Computed values

| crystal | space group | system | functional | remark | result |
|---|---|---|---|---|---|
| WMnPd4 | P4/mmm | - | r²SCAN | not the ground state | ρ_calc 12.26 g/cm^3; average distance from each atom to its closest neighbor 2.713 angstrom; cell parameter a 2.793 angstrom; cell parameter along the c axis 11.53 angstrom; average Mn-site bond length (12 nearest neighbors) 2.719 angstrom |
| UNiGa5 | P4/mmm | - | PET-OMat-S (machine-learned potential) | not the ground state | softest optical mode frequency at q = 0 (negative if unstable) 92.50 cm-1 |
| Al6Si5 | R-3c | - | TPSS | - | volume per atom 19.2 Å3/atom |
| CaAgSb | Pnma | +1.5% biaxial strain in the (001) plane, other dimensions held | PBEsol | - | elastic strain energy 3.771 meV per atom; mean in-plane stress σ∥ (positive = tensile) 1.803 GPa |
| Zn5Sc3 | Cmmm | - | LDA | - | density of electronic states g(E) within roughly 0.2 eV on either side of the Fermi level 0.503 states/eV per atom |
| HfTi2Fe3Ir3Ga3 | Imm2 | - | HSE06 | - | computed band-gap energy 1.24 eV |
| SiN2 | Pa-3 | -1.2% biaxial strain in the (001) plane | HSE06 | - | computed minimum direct band gap 7.437 eV; elastic strain energy 6.235 meV per atom; mean in-plane stress σ∥ (positive = tensile) -11.59 GPa |
| Pd3CoPtNi5 | Pm | +3% biaxial strain in the (001) plane, other dimensions held | BEEF-vdW | - | density of electronic states g(E) within roughly 0.2 eV on either side of the Fermi level 1.447 states/eV per atom; DOS spin polarization near EF -74.89 %; largest atomic spin magnetic moment 1.937 Bohr magnetons |
| Ta5CN4 | R-3m | at 1.5 GPa | HSE06 | - | density of electronic states g(E) within roughly 0.2 eV on either side of the Fermi level 0.318 states/eV per atom |
| TaSe5 | Cmcm | -0.5% biaxial strain in the (100) plane | HSE06+D3(BJ) | - | computed band-gap energy 0.00 eV |
| PtNi2CuTi4 | P4mm | on the lattice of PtNi2CuAl4 | r²SCAN | - | density of electronic states g(E) within roughly 0.2 eV on either side of the Fermi level 1.253 states/eV per atom; C11 232.9 GPa; C12 271.6 GPa; C13 281.3 GPa; C33 247.5 GPa; C44 71.56 GPa |
| Hf3Ga2 | P4/mbm | on the lattice of Hf3Si2 | MS-B86bl | - | density of electronic states g(E) within roughly 0.2 eV on either side of the Fermi level 1.007 states/eV per atom |